When potassium tetrafluorochlorate (KClF4) [I4/mcm, no. 140] is calculated with diffusion Monte Carlo on cohesion (with LDA's fixed nodes), the cohesive energy by diffusion Monte Carlo is 2.28 eV per atom.
We ran r2SCAN+U on MgW2O6 [Pbcn, no. 60] and found that its volume is 11.2 Å³/atom.
We ran r2SCAN+rVV10 on Sn2Nb2O5 [P2_1, no. 4] and found that its volume is 16.5 Å³/atom.
We ran r2SCAN on FeCoGe2 [Cmmm, no. 65] and found that its density is 7.71 g/cm³, its cohesive energy is 4.28 eV/atom and its states at Fermi level is 0.444 per eV per atom.
We ran HSE06 on NaSrSb [F-43m, no. 216] and found that its theoretical band gap is 2.16 eV.
We ran AFQMC on cohesion (against r2SCAN+rVV10) on RaTe3 [P-42_1m, no. 113] and found that its correction by AFQMC to the cohesive energy is -0.14 eV per atom.
When cobalt(II) oxide (CoO) [P4_2/mmc, no. 131] (transition: Néel) is calculated with HSE06 fit to orders, Monte Carlo, the Néel temperature by the fit to orders in HSE06 is 172 K. As measured, CoO (rocksalt, Fm-3m) has a Néel temperature of 293 K (bulk).
When ScS2 [Pnma, no. 62] (start: r²SCAN) is calculated with derived from DFT (r2SCAN), the band gap of the r2SCAN run from which G0W0 starts is 1.69 eV.
When orthorhombic La2TiO5 is calculated with r2SCAN, the magnetic moment is 0.00 μB/atom.
We ran r2SCAN on MnAl2Sn [P-1, no. 2] and found that its volume is 19.6 Å³/atom.
When LaBiO4 [P21/c] is calculated with r2SCAN, the magnetic moment is 0.00 μB/atom.
When Cs3Hg2SnBi [P2_1/m, no. 11] is calculated with r2SCAN, the volume is 46.6 Å³/atom.